First-principles data

According to r2SCAN+rVV10, a freestanding sheet of HfSSe (space group C2/m, monoclinic) (3 monolayers) has an ionization potential of 6.1 eV. At the HSE06 level, Ba₂Si(111) surface (space group Fm3̄m, cubic) (d_slab = 9.3 Å) shows an ionization potential of 2.2 eV. At the HSE06@PBE level, a sheet of NbOI2 (space group C2) (3 layers) shows an ionization potential of 5.5 eV. At the HSE06 level, CrF₂(010) surface (space group P2₁/c, monoclinic) (d_slab = 9.3 Å) shows an ionization potential of 4.8 eV. According to PBE0@PBE, the (10-10) surface of hexagonal diamond Si (space group P63/mmc) (13.3 Å film, hydrogen-capped) (remark: doubtful: differences from other cells or methods may come from unequal k-meshes, smearings or other settings) has an ionization potential of 5.2 eV. At the HSE06@PBE level, Sn₂SSe(100) surface (space group Pmn2₁, orthorhombic) (d_slab = 6.2 Å) shows an ionization potential of 5.2 eV. According to PBEsol, MgCd₂ZnS₄(010) surface (space group Cm, monoclinic) (d_slab = 10.0 Å) has an ionization potential of 6.2 eV. At the PBE level, a film, in (112̄0) orientation, of InBP₂ (thickness: approx. 7 Å, indexing: ordered cell, substitution: As for outermost P) shows an ionization potential of 4.8 eV. At the LDA level, β-Si₃N₄(0001) surface (d_slab = 4.4 Å) shows an ionization potential of 6.1 eV. According to RPBE, ZrTiO₄(110) surface (space group Pmc2₁, orthorhombic) (d_slab = 7.2 Å) has an ionization potential of 7.3 eV. At the HSE06@PBE level, a freestanding sheet of Ge₅SiP₆ (space group Cm, monoclinic) (1L nanosheet) shows an ionization potential of 6.0 eV. At the PBE+D3(BJ) level, a freestanding sheet of 2H-SnS₂ (1L nanosheet) shows an ionization potential of 6.8 eV. In experiments on SnS2 (P-3m1), the ionisation energy is 6.44 eV (single crystal, 300 K, slight surface contamination, possible band bending, XPS).